{"compound": "intermetallic LiCo₂Ni₂", "space_group": "P3̄m1", "method": "DFT-r2SCAN", "remark": "the magnetic order is undecided", "largest local moment [Bohr magnetons]": 1.90, "saturation magnetization [T]": 0.99, "absolute spin polarisation at the Fermi level [%]": 66, "lowest energy among non-FM spin configurations, referenced to FM [meV per magnetic atom]": 3}
{"compound": "yttrium scandium platinum antimonide YSc₃Pt₄Sb₄", "space_group": "P4̄3m", "method": "r2SCAN+rVV10", "net magnetic moment μ [μB per atom]": 0.00}
{"compound": "Al3AsSe6", "space_group": "P31m", "method": "DFT-HSE06", "theoretical band gap Eg [eV]": 2.60}
{"compound": "magnesium fluoride", "space_group": "P3̄1m", "system": "ion: F, by: vacancy, directions: 1", "method": "a search for hops corrected in HSE06 (with a learned potential, which alone relaxed some or all structures)", "Em(V_F) along the lowest-barrier path (HSE06) [eV]": 0.76}
{"compound": "alpha-terbium(III) sulfide", "method": "DFT-HSE06", "remark": "4f levels left out", "theoretical band gap Eg [eV]": 1.48}
{"compound": "gallium aluminum oxide GaAlO₃", "space_group": "P2/c", "method": "DFT-HSE06", "net magnetic moment μ [μB per atom]": 0.00}
{"compound": "titanium tantalum telluride Ti₄TaTe₄", "space_group": "I4/m", "method": "DFT-r2SCAN", "mass per unit volume [g/cm3]": 6.95, "energy relative to competing phases [meV atom⁻¹]": -18, "energy of cohesion [eV/atom]": 4.72}
{"compound": "D022 niobium trialuminide", "space_group": "I4/mmm", "method": "r2SCAN+rVV10", "volume per atom [Å³/atom]": 15.7}
{"compound": "magnesium titanium oxide Mg₂Ti₃O₈", "space_group": "P4₃32", "method": "DFT-r2SCAN", "hole self-trapping energy [eV]": 0.80, "position of the hole polaron level relative to the valence band edge [eV]": 2.13}
{"compound": "praseodymium chromium nitride PrCrN₃", "space_group": "C2/c", "system": "ion: Cu, by: interstitial, directions: 1", "method": "a learned potential (on structures that it relaxed and DFT didn't)", "Em (Cu_i, lowest-barrier path, MLIP) [eV]": 0.35}
{"compound": "intermetallic CoPdPt₂ (111)", "space_group": "P4/mmm", "method": "DFT-r2SCAN", "surface energy per unit area [J/m²]": 1.71}
{"compound": "lithium tantalum selenide Li₅Ta₂₄Se₄₉", "space_group": "P3m1", "method": "r2SCAN+rVV10", "volume per atom [Å³/atom]": 22.0}
{"compound": "Ni6O5", "space_group": "P4/mmm", "method": "DFT-r2SCAN", "largest local moment [Bohr magnetons]": 1.57, "saturation magnetization [T]": 0.00, "absolute spin polarisation at the Fermi level [%]": 0.00, "lowest energy among non-FM spin configurations, referenced to FM [meV per magnetic atom]": -129}
{"compound": "intermetallic FeNi₆Pt₂", "space_group": "C2/m", "method": "DFT-r2SCAN", "volume per atom [Å³/atom]": 11.9}
{"compound": "Co₂GeSe (120)", "space_group": "Pmn2₁", "method": "r2SCAN+rVV10", "surface energy per unit area [J/m²]": 1.19}
{"compound": "SrTh3N4", "space_group": "R-3m", "method": "DFT-r2SCAN", "volume per atom [Å³/atom]": 17.8}